At the MACE-MPA-0 (machine-learned potential) level, Ti4GaC2S [P-6m2] shows a lowest zone-center optical phonon frequency (negative if imaginary) of 101.7 cm-1.
According to PET-MAD-S 1.6 (machine-learned potential), Au7Al3 [C2/m] has a lowest zone-center optical phonon frequency (negative if imaginary) of 21.95 cm-1.
According to MACE-MPA-0 (machine-learned potential), Pr2S2Te [I4/mmm] has a lowest zone-center optical phonon frequency (negative if imaginary) of -63.36 cm-1.
At the PET-OMat-S (machine-learned potential) level, Sr4SbNBr2 [P21/m] shows a lowest zone-center optical phonon frequency (negative if imaginary) of -34.05 cm-1.
According to GGA-PBEsol, PbHgS2 [P3m1] has a lowest zone-center optical phonon frequency (negative if imaginary) of 33.91 cm-1.
At the PET-OMat-S (machine-learned potential) level, TiTaNi5Pt [Pmm2] shows a lowest zone-center optical phonon frequency (negative if imaginary) of 102.8 cm-1.
According to Stillinger-Weber (force field), Hg6S3SeTe2 [Cm] has a lowest zone-center optical phonon frequency (negative if imaginary) of 39.73 cm-1.
At the MACE-MPA-0 (machine-learned potential) level, Y3CoAg2 [P4/mmm] shows a lowest zone-center optical phonon frequency (negative if imaginary) of 56.41 cm-1.